Computed values

HSE run on double perovskite Sr2CaUO6 finished: theoretical E_gap = 4.14 eV
GW (G0W0@r²SCAN) run on RbAu (#221), start: r²SCAN finished: theoretical E_gap = 1.35 eV
DD-r²SCANH with spin-orbit coupling run on ThHgSbP (#156) finished: theoretical E_gap = 0.76 eV
r²SCAN run on CaCuAl (#187) finished: theoretical E_gap = 0.00 eV
HSE run on Cs2K8U5O20 (C2/m) finished: theoretical E_gap = 3.82 eV
HSE run on NH3OF4 (P1) finished: theoretical E_gap = 5.43 eV
HSE run on LuCuTe2 (#10) finished: theoretical E_gap = 0.76 eV
HSE run on RbPS3 (#160) finished: theoretical E_gap = 2.28 eV
HSE run on SrMgF4 (#63) finished: theoretical E_gap = 8.69 eV
r²SCAN+rVV10 run on NaBi2 (#123) finished: theoretical E_gap = 0.00 eV
HSE run on LiSr2CuP2 (#59) finished: theoretical E_gap = 1.35 eV
HSE run on TiGeO3 (R-3) finished: theoretical E_gap = 1.99 eV